DFT results

LaAuSn (P6_3mc) by HSE06 hybrid DFT -> computed band-gap energy 0.00 eV
RbMoBr6 (R-3m) by HSEsol -> computed band-gap energy 0.95 eV
Pd2Cu2Sn (C2/m) by r2SCAN meta-GGA -> formation energy per atom -0.25 eV per atom
TaNb3C2N2 (P-6m2) by PET-OMat-S (machine-learned potential) (remark: without LO-TO splitting) -> maximum zone-center phonon frequency (no LO-TO splitting) 715 1/cm
CuO (P42/mmc), P substituting for O, 5% P by r2SCAN meta-GGA -> unit cell dimension a 2.924 Å, c-axis lattice parameter 5.149 Å, average distance from the dopant site to its 4 nearest neighbors 2.166 Å, relative change in mean atomic volume 2.589 %
Ca2Sn2SeS3 (I4/mmm) by HSE06 hybrid DFT -> excess enthalpy over a mechanical mixture of P4/mmm CaSnS2 and P4/mmm CaSnSe2 4.031 meV per atom
Ni3PtS4 (Fmmm) by PET-OMat-S (machine-learned potential) -> vt (polycrystal) 2.098 km s⁻¹, Debye temperature from elastic constants 276.4 K
RbFeS2O8 (P-3), neutral S interstitial, 36-atom supercell by DFT (PBEsol) (remark: not the ground state; doubtful) -> computed maximum gap around the Fermi energy 0.475 eV
KNaCd2Sb2 (11-20) surface (P-3m1), film 9.6 angstroms in thickness by HSE06 hybrid DFT -> CBM depth below vacuum 2.91 eV
Zr2NiCu (P21/m) by DFT-LDA -> average DOS within approximately ±0.2 eV of the Fermi level 0.891 states/eV per atom
SrAlSiH, (11-20) film, about 8 Å thick, with F for the outermost H by r2SCAN meta-GGA -> valence band maximum below the vacuum level 4.19 eV
Be2Ru (P63/mmc), (10-10) surface, 11.2 Å film by HSE06 hybrid DFT -> computed band-gap energy 0.00 eV; vs observed: bulk Be2Ru (phase not stated): band gap 0 eV (a metal, no gap)
Ag2HgSiSe4 (100) surface (I-42m), film 14.6 angstroms in thickness by HSE06 hybrid DFT -> valence band maximum below the vacuum level 6.31 eV
Ni3GeSi2 (100) surface (P2_1/m), film 11.4 angstroms in thickness by HSE06 hybrid DFT -> computed band-gap energy 0.00 eV
Mn4IrPt3Sn4 (P-43m) by optB88-vdW (remark: doubtful: it includes the strain energy of another functional's geometry) -> formation energy per atom -0.22 eV per atom
Y5InSe4 (I4/m), neutral Y-site vacancy (next to 1 In and 5 Se), pure-element reservoirs, 30-atom supercell by r2SCAN+SOC (remark: doubtful: it includes the strain energy of another functional's geometry) -> ΔEf 1.83 eV
La2Pt4Al3Si (P-4m2), neutral La-site vacancy, 30-atom supercell by DFT (PBEsol) -> average DOS within approximately ±0.4 eV of the Fermi level 0.587 states/eV per atom
BaAgP (11-20) surface (P6_3/mmc), film 8.9 angstroms in thickness by r2SCAN+SOC -> CBM depth below vacuum 2.46 eV
Zr3Ti3Ge2P (P-62m), neutral Ge-site vacancy, 27-atom supercell by r2SCAN meta-GGA -> average DOS within approximately ±0.4 eV of the Fermi level 0.562 states/eV per atom
LaY4Al2, (11-20) surface slab, thickness t ≈ 8 Å (ordered-cell indices), Ga substitution at the outermost Al sites by DFT (PBEsol) -> mean NN distance 3.022 Å, thickness between the outermost atoms 5.603 Å, distance from a substituted site to the nearest host atom in the film 2.943 Å
monoclinic AlNbO4 (110) surface, film 10.7 angstroms in thickness by HSE06 hybrid DFT -> computed direct band gap 5.138 eV
SrCuSeF (100) surface (P4/nmm), film 8.0 angstroms in thickness by SOGGA (remark: doubtful: it includes the strain energy of another functional's geometry) -> surface formation energy 0.55 J/m^2
ScPtPdZn (100) surface (I-4m2), film 4.1 angstroms in thickness by r2SCAN meta-GGA -> average DOS within approximately ±0.2 eV of the Fermi level 0.429 states/eV per atom
Sc2AlNbO7 (Cm) by r2SCAN meta-GGA (remark: doubtful) -> harmonic average of the effective mass of holes over crystal directions 3.513 m_0